Calculated properties

According to transition-state theory on rev-vdW-DF2//r2SCAN+rVV10, the reaction SiMe2(C2H4CF3)(NMe2) → C7H15F3NSi* + H* (by C-H scission; SiMe2(C2H4CF3)(NMe2) = (dimethylamino)dimethyl(3,3,3-trifluoropropyl)silane) on W(110) (clean surface) (1.13 nm² supercell, gas pressure 10 Pa) (remark: this method missed its lab check on sticking probabilities; assumes that the H is carried off) has a log10(r_net / s⁻¹) per site at 150 °C, competing reactions neglected of 4.3, a log10(r_net / s⁻¹) per site at 250 °C, competing reactions neglected of 4.2, a log10(r_net / s⁻¹) per site at 350 °C, competing reactions neglected of 3.8 and a log10(r_net / s⁻¹) per site at 450 °C, competing reactions neglected of 2.9.

According to HSE06 + Boltzmann transport with a constant relaxation time, FeB-type zirconium monosilicide (structure optimized with r2SCAN, axes chosen so that a > c > b) (remark: the same calculation in r2SCAN missed its lab check on Hall coefficients for a constant mean free path; a component's sign depends on the scattering that is assumed) has an ordinary low-field Hall coefficient R_H for B ∥ a at 295 K (negative for electrons) of -13.9 ×10⁻¹⁰ m³/C, a normal Hall coefficient at 295 K (low field along b, negative for n-type conduction) of -30.4 ×10⁻¹⁰ m³/C, a low-field ordinary Hall coeff. (295 K, B ∥ c, n-type negative) of -10.2 ×10⁻¹⁰ m³/C and an ordinary ⟨R_H⟩ (295 K, B → 0, orientation average) of -18.2 ×10⁻¹⁰ m³/C.

According to r2SCAN+rVV10, wurtzite Al0.75Sc0.25N with compensating vacancies on 4.17% of the cation sites and compensating vacancies on 4.17% of the N sites (stress-free, one quasi-random Al34Sc12N46 cell) has a mass density of 3.228 g/cc, an effective IR-active phonon frequency for E ⊥ c of 610 cm-1 and an effective polar phonon frequency along the c axis of 421 cm-1.

According to optB88-vdW//rev-vdW-DF2, Co(CO)4 adsorbed on Si-terminated CoSi2(111) precovered with 16.1 Si per nm² (1.12 nm² cell) (remark: the same calculation in rev-vdW-DF2 missed its lab check on clean surfaces) has a surface binding energy of the adsorbate, E_b (negative if bound) of -1.69 eV and a ΔΔE_ads vs. clean surface (positive = weaker binding) of 0.12 eV.

According to HISS, the Ge-vacancy pair (Ge_{Si}–V_{N}) in beta-silicon nitride (N sublattice position coordinated by 3 Si atoms, mean separation 1.74 Å, total spin magnetization 0 μB (charge state -1), 1 μB (charge state -2), metastable state of the -1 defect) (remark: such values missed their lab check) has a vertical emission energy for recombination of a conduction band electron with the defect in charge state -1 of 0.30 eV, a vertical photoionization energy for electron emission from charge state -2 of 2.42 eV, an E_em for hole capture at q = -2 (vertical, if radiative) of 4.20 eV and an E_opt (vertical), hole photoionization to the valence band from charge -1 of 6.33 eV.

According to ωB97M-V//ωB97X-D3(BJ), the gas-phase ion-pair formation e⁻ + SiHFBr2 → SiHFBr⁺ + Br⁻ + e⁻ (remark: not checked against measurements) has a 0 K thermochemical limit for the reaction of 8.63 eV.

According to r2SCAN + dilute-defect thermodynamics, CuAl2 (I4/mcm) (0.2 at.% excess Cu) (remark: this method missed its lab check on diffusion in compounds) has a Q_eff (Al vacancy, ∥ c, 300 °C), formation plus migration of 1.56 eV, a Q_eff (Cu vacancy, ∥ c, 300 °C), formation plus migration of 2.17 eV, an effective activation energy for diffusion along c via the Al antisite-vacancy pair at 300 °C (formation + migration) of 3.54 eV, an effective diffusion activation energy parallel to c at 300 °C, divacancy mechanism, including formation and migration terms of 2.85 eV, an E_a,eff for Al_i-mediated diffusion along [001] at 300 °C (formation + migration) of 2.95 eV and an E_a,eff for Cu_i-mediated diffusion along [001] at 300 °C (formation + migration) of 1.49 eV.

According to r2SCAN+rVV10 on rescaled rev-vdW-DF2 geometries, subsurface interstitial O under the Al-terminated γ-TiAl(110) surface (indices of the four-atom cell, 1.5 O atoms/nm², most stable site up to 2.15 Å deep) (remark: the same calculation in rev-vdW-DF2 missed its lab check on pure metals; the slab may have a lower magnetic state) has an O incorporation energy referenced to gaseous H2O minus H2 (negative means exothermic) of -1.41 eV and an E − E(O on surface) of 0.65 eV.

According to PW6B95-D3(BJ)//ωB97X-D3(BJ), TiF4 + CH3OH → Ti(CH3O)F3 + HF (gas-phase protonolysis) (remark: the same calculation in ωB97M-V missed its lab check on transition metals' reaction enthalpies) has a ΔH_rxn at 298 K of 15.5 kJ/mol.

According to CCSD(T)//ωB97X-D3(BJ), WO2Cl2 → WO2Cl + Cl (gas phase) (remark: not checked against measurements; some of this molecule's thresholds have a large triples correction) has a bond dissociation energy (BDE) at 0 K of 4.57 eV.

According to ωB97M-V//PBE0-D3(BJ), gaseous [Cu(Me-amd)]2 (Me-amd: N,N'-dimethylacetamidinato) has an electronic ground-state spin multiplicity of 1.

According to PBEsol + dilute-defect thermodynamics, interstitial Ta in Ta2Si (I4/mcm) (having pushed one Si off its site) (remark: not checked against measurements) has a low-T effective defect formation energy, E_f^eff, for the on-stoichiometry crystal of 7.36 eV.